DFT results

With PET-OMat-S (machine-learned potential), we obtain for a neutral Si vacancy (site 3 of 6) in Sn5Ge5Si6 (P3m1) (48-atom cell, from the pure elements) a defect formation energy of -0.81 eV.